DFT results

According to transition-state theory on HSE06-D3(BJ)//r2SCAN+rVV10, the reaction O-H* + IMe → O* and (IMe·H)* (IMe = 1,3-dimethylimidazol-2-ylidene) on a-Al₂O₃ (7.2 OH/nm²) (in-plane cell area 1.11 nm², pressure of the gas 10 Pa) (remark: r2SCAN+rVV10 missed its lab check on sticking probabilities; no saddle was found; one patch of a glass that a learned potential made; the slab has a lower form) has a log10 of the forward rate per site in s⁻¹, ignoring the reverse reaction (250 °C) of 4.4.

According to transition-state theory on optB88-vdW//r2SCAN+rVV10, the reaction Si2Cl6 → Si(SiCl3)Cl2* + Cl* at a full inhibitor layer of butanethiol (bound by BuSH → C4H9* + S* + ½ H2; 2.7 per nm²), less one molecule per cell, on bare W(110) slab (in-plane cell area 1.48 nm², pressure of the gas 10 Pa) (remark: not checked against measurements; with estimated vibrations) has a log10 of the forward rate per site in s⁻¹, ignoring the reverse reaction (400 °C) of 4.1.

At the transition-state theory on r2SCAN+rVV10 level, the reaction [O]* + Mo(CO)6 → [O]Mo(CO)5* + CO at a full inhibitor layer of pivalic acid (bound by tBuCOOH → C5H9O* + O* + ½ H2; 2.6 per nm²) on bare Mo(110) slab (in-plane cell area 1.54 nm², pressure of the gas 10 Pa) (remark: not checked against measurements; no saddle was found; the products lie above the transition state; with estimated vibrations) shows a log10 of the forward rate per site in s⁻¹, ignoring the reverse reaction (250 °C) of -7.2.

At the transition-state theory on rev-vdW-DF2//r2SCAN+rVV10 level, the reaction Ru(tmm)(CO)3 → Ru(tmm)(CO)2* + CO* (Ru(tmm)(CO)3 = tricarbonyl(trimethylenemethane)ruthenium) at a full inhibitor layer of trimethoxy(propyl)silane (bound by Si(nPr)(OMe)3 → SiC5H13O2* + CH3O*; 1.7 per nm²) on bare TiN(100) (1.78 nm² cell, gas at 10 Pa) (remark: not checked against measurements; its electronic state is in doubt; no saddle was found; the products lie above the transition state; with estimated vibrations) shows a log10 of the forward rate per site in s⁻¹, ignoring the reverse reaction (250 °C) of -4.2.

At the transition-state theory on optB88-vdW//r2SCAN+rVV10 level, the reaction MoCl5 → MoCl4* + Cl* at a full inhibitor layer of aniline (bound by aniline → C6H6N* + H*; 1.4 per nm²), less one molecule per cell, on dried amorphous SiO₂ surface exposing strained Si sites (free OH density 1.4 nm⁻²) (in-plane cell area 1.45 nm², pressure of the gas 10 Pa) (remark: not checked against measurements; one patch of a glass that a learned potential made; the slab has a lower form; with estimated vibrations) shows a log10 of the forward rate per site in s⁻¹, ignoring the reverse reaction (400 °C) of 4.1.

At the transition-state theory on optB88-vdW//r2SCAN+rVV10 level, the reaction Ru(tmm)(CO)3 → Ru(tmm)(CO)2* + CO* (Ru(tmm)(CO)3 = tricarbonyl(trimethylenemethane)ruthenium) at a full inhibitor layer of (dimethylamino)trimethylsilane (bound by SiMe3(NMe2) → SiC5H14N* + ½ H2; 1.9 per nm²), less one molecule per cell, on bare Ru(0001) slab (in-plane cell area 1.57 nm², pressure of the gas 10 Pa) (remark: not checked against measurements; no saddle was found; the products lie above the transition state; with estimated vibrations) shows a log10 of the forward rate per site in s⁻¹, ignoring the reverse reaction (250 °C) of 4.2.

At the transition-state theory on optB88-vdW//r2SCAN+rVV10 level, the reaction SiH3Cl → SiH3* + Cl* on clean Si₀.₅Ge₀.₅(100)-p(2×2) with buckled dimers (in-plane cell area 1.22 nm², pressure of the gas 10 Pa) (remark: r2SCAN+rVV10 missed its lab check on sticking probabilities; a lower path may exist; no saddle was found; one random arrangement of the alloy) shows a log10 of the forward rate per site in s⁻¹, ignoring the reverse reaction (250 °C) of 4.5.

At the transition-state theory on optB88-vdW//r2SCAN+rVV10 level, the reaction MoO2Cl2 → MoO2Cl* + Cl* on a-InGaZnO₄ (6.9 OH/nm²) (in-plane cell area 1.16 nm², pressure of the gas 10 Pa) (remark: r2SCAN+rVV10 missed its lab check on sticking probabilities; no saddle was found; one patch of a glass that a learned potential made; the adsorbed molecule has a nearly broken bond; the slab has a lower form) shows a log10 of the forward rate per site in s⁻¹, ignoring the reverse reaction (250 °C) of 4.2.

At the transition-state theory on rev-vdW-DF2//r2SCAN+rVV10 level, the reaction MoO2Cl2 → MoO2Cl* + Cl* on bare Ir(111) slab (in-plane cell area 1.02 nm², pressure of the gas 10 Pa) (remark: this method missed its lab check on sticking probabilities; a higher saddle may lie on the way; the adsorbed molecule has a nearly broken bond) shows a log10 of the forward rate per site in s⁻¹, ignoring the reverse reaction (250 °C) of 4.2.

At the transition-state theory on HSE06-D3(BJ)//r2SCAN+rVV10 level, the reaction [C2H3O2]* + Hf(NMe2)4 → NMe2* + [C2H3O2]Hf(NMe2)3* (Hf(NMe2)4 = tetrakis(dimethylamido)hafnium) at a full inhibitor layer of acetic acid (bound by AcOH + OH* → C2H3O2* + H2O; 4.1 per nm²) on amorphous MoO₃ with an OH density of 4.1 nm⁻², as a model of native Mo oxide (in-plane cell area 1.46 nm², pressure of the gas 10 Pa) (remark: not checked against measurements; a lower path may exist; a structure isn't fully relaxed; from a constrained structure, not a true saddle; includes a rearrangement of the surface; one patch of a glass that a learned potential made; the reference layer relaxed to a lower form; with estimated vibrations) shows a log10 of the forward rate per site in s⁻¹, ignoring the reverse reaction (250 °C) of 2.3.

According to transition-state theory on r2SCAN+rVV10, the reaction MoO2Cl2 → MoO2Cl* + Cl* at a full inhibitor layer of (dimethylamino)trimethylsilane (bound by SiMe3(NMe2) → SiC3H9* + C2H6N*; 1.3 per nm²), less one molecule per cell, on clean C54-TiSi₂(001) surface (in-plane cell area 1.57 nm², pressure of the gas 10 Pa) (remark: not checked against measurements; the slab has a lower form; with estimated vibrations) has a log10 of the forward rate per site in s⁻¹, ignoring the reverse reaction (400 °C) of 4.2.

According to transition-state theory on r2SCAN+rVV10, the reaction Ru(EtCp)(NC4H4) → RuC11H13N(H)* (in which the surface's O-H bond parts, with what it took from the surface in brackets; Ru(EtCp)(NC4H4) = (ethylcyclopentadienyl)(pyrrolyl)ruthenium) on a-Ta₂O₅ (4.7 OH/nm²) (in-plane cell area 1.27 nm², pressure of the gas 10 Pa) (remark: this method missed its lab check on sticking probabilities; no saddle was found; one patch of a glass that a learned potential made; the path is probably at a poor site; the slab has a lower form) has a log10 of the forward rate per site in s⁻¹, ignoring the reverse reaction (250 °C) of 4.2.

At the transition-state theory on rev-vdW-DF2//r2SCAN+rVV10 level, the reaction Mo(CO)6 → Mo(CO)5* + CO* on bare Cu(111) (0.88 nm² cell, gas at 10 Pa) (remark: this method missed its lab check on sticking probabilities; no saddle was found) shows a log10 of the forward rate per site in s⁻¹, ignoring the reverse reaction (250 °C) of 4.2.

At the transition-state theory on optB88-vdW//r2SCAN+rVV10 level, the reaction PhPO3H2 → C6H6O3P* + H* (by O-H scission; PhPO3H2 = phenylphosphonic acid) on a-HfO₂ (6.7 OH/nm²) (in-plane cell area 1.19 nm², pressure of the gas 10 Pa) (remark: r2SCAN+rVV10 missed its lab check on sticking probabilities; no saddle was found; one patch of a glass that a learned potential made) shows a log10 of the forward rate per site in s⁻¹, ignoring the reverse reaction (250 °C) of 4.3.

According to transition-state theory on HSE06-D3(BJ)//r2SCAN+rVV10, the reaction pyridine → C5H5N(H)* (in which the surface's O-H bond parts, with what it took from the surface in brackets) on a-TiO₂ (4.1 OH/nm²) (in-plane cell area 1.46 nm², pressure of the gas 10 Pa) (remark: r2SCAN+rVV10 missed its lab check on sticking probabilities; no saddle was found; one patch of a glass that a learned potential made) has a log10 of the forward rate per site in s⁻¹, ignoring the reverse reaction (250 °C) of 4.4.

According to transition-state theory on optB88-vdW//r2SCAN+rVV10, the reaction HfI4 → HfI3* + I* on bare cubic TaN(100), distorted (in-plane cell area 1.54 nm², pressure of the gas 10 Pa) (remark: r2SCAN+rVV10 missed its lab check on sticking probabilities; a structure isn't fully relaxed; its electronic state is in doubt; the ideal slab's distortion is peculiar to this cell) has a log10 of the forward rate per site in s⁻¹, ignoring the reverse reaction (250 °C) of 3.9.